DFT results

At the DFT-r2SCAN level, a neutral Ca vacancy in calcium silver arsenide CaAgAs (space group P31m) (27-atom cell) shows a calculated energy separation between the highest filled and lowest empty states of 0.000 eV.

According to rev-vdW-DF2, a neutral W antisite on the Te site (site 2 of 4) in W$_3$MoSe$_4$Te$_4$ (space group P3m1) (36-atom cell) has a calculated energy separation between the highest filled and lowest empty states of 0.000 eV.

According to rev-vdW-DF2, a Pb-on-Sb substitution (site 2 of 2) in GeBi$_2$Sb$_2$Te$_7$ (space group P3m1) (25% Pb) has a calculated energy separation between the highest filled and lowest empty states of 0.000 eV.

According to DFT-PBE, Ga substituting for Zn in ZnAs (space group Pbca) (12.5% Ga) has a calculated energy separation between the highest filled and lowest empty states of 0.000 eV.

According to GFN1-xTB (tight binding), a neutral Sn antisite on the Si site (site 1 of 4) in SnGeSi$_{14}$ (space group P-4m2) (32-atom cell) has a calculated energy separation between the highest filled and lowest empty states of 0.103 eV.

According to PBE0, a neutral Li vacancy (site 2 of 2) in sodium lithium cadmium bromide Na$_3$Li$_3$CdBr$_8$ (space group C2/m) (30-atom cell) has a calculated energy separation between the highest filled and lowest empty states of 0.000 eV, a net μ$_{spin}$ per cell of 1 μ_B and a maximum local spin moment of 0.113 μ_B.

At the r²SCAN+rVV10 level, the tin germanide Sn$_3$Ge$_5$ (space group P3m1) shows a calculated energy separation between the highest filled and lowest empty states of 0.000 eV.

According to r²SCAN+rVV10, a Pb-on-In substitution (site 2 of 5) in indium aluminum arsenide In$_5$AlAs$_6$ (space group P1) (1 in 20) has a calculated energy separation between the highest filled and lowest empty states of 0.000 eV.

At the DFT-PBE level, a P-on-N substitution in In$_4$AsN$_3$ (space group P-43m) (1 in 12) shows a calculated energy separation between the highest filled and lowest empty states of 0.000 eV.

According to DFT-PBE, a neutral Ga-on-In antisite (next to 3 As and 1 P) in In3Ga2P3As2 (space group Cm) (30-atom cell) has a calculated energy separation between the highest filled and lowest empty states of 0.022 eV.

According to DFT-PBE, a Bi-on-Si substitution (site 2 of 2) in cobalt monosilicide (space group R3) (under +1.6% of biaxial strain in the (111) plane, 1 in 16) has a calculated energy separation between the highest filled and lowest empty states of 0.000 eV.

According to DFT-PBEsol, a neutral Si vacancy (site 1 of 5) in Ge$_7$Si$_5$ (space group Cm) (36-atom cell) has a calculated energy separation between the highest filled and lowest empty states of 0.000 eV.

At the PBE0 level, an Au-on-Mg substitution (site 2 of 2) in MgTiGeO$_5$ (space group Amm2) (1 in 6) shows a calculated energy separation between the highest filled and lowest empty states of 2.624 eV, a net μ$_{spin}$ per cell of 1 μ_B and a maximum local spin moment of 0.492 μ_B.

At the rSCAN level, Mo substituting for Nb in NbAs (space group I41md) (25% Mo) shows a calculated energy separation between the highest filled and lowest empty states of 0.000 eV.

According to GFN1-xTB (tight binding), Ge$_3$Si (space group P3m1) has a calculated energy separation between the highest filled and lowest empty states of 0.049 eV.

At the rev-vdW-DF2 level, InGe$_2$BiSe$_5$ (space group P3m1) shows a calculated energy separation between the highest filled and lowest empty states of 0.000 eV.

At the DFT-PBEsol level, neutral interstitial N in yttrium scandium aluminum nitride YSc$_3$AlN$_5$ (space group Cm) (50-atom cell) shows a calculated energy separation between the highest filled and lowest empty states of 0.000 eV.

At the TPSS level, In substituting for Si (site 5 of 5) in SiSn (space group Cm) (1 in 15) shows a calculated energy separation between the highest filled and lowest empty states of 0.000 eV.

At the DFT-PBEsol level, Ga$_5$AlAs$_4$Sb$_2$ (space group P1) shows a calculated energy separation between the highest filled and lowest empty states of 0.000 eV.

According to HSE06@PBE, a neutral Sn-on-Ge antisite (site 1 of 3) in Sn2Ge3Se3Te2 (space group Cm) (30-atom cell) (remark: doubtful: the step to a band edge, which was taken from another method's bands, may not hold here) has a calculated energy separation between the highest filled and lowest empty states of 0.196 eV.

At the DFT-PBE level, a Ge-on-As substitution in gallium arsenide (space group I-4m2) (under +1% of biaxial strain in the (001) plane, 12.5% Ge) shows a calculated energy separation between the highest filled and lowest empty states of 0.000 eV.

According to DFT-HSE06, a Mn-on-Zn substitution (site 4 of 4) in magnesium cadmium zinc oxide MgCdZn$_4$O$_6$ (space group P1) (1 in 8) has a calculated energy separation between the highest filled and lowest empty states of 1.264 eV, a net μ$_{spin}$ per cell of 4.998 μ_B and a maximum local spin moment of 4.493 μ_B.

At the rev-vdW-DF2 level, a neutral Mo-on-S antisite (site 3 of 3) in Mo2S3Se (space group P3m1) (24-atom cell) shows a calculated energy separation between the highest filled and lowest empty states of 0.000 eV.

At the DFT-HSE06 level, a Fe-on-Ti substitution in STO (space group R3m) (1 in 7) shows a calculated energy separation between the highest filled and lowest empty states of 0.000 eV, a net μ$_{spin}$ per cell of 4 μ_B and a maximum local spin moment of 3.523 μ_B.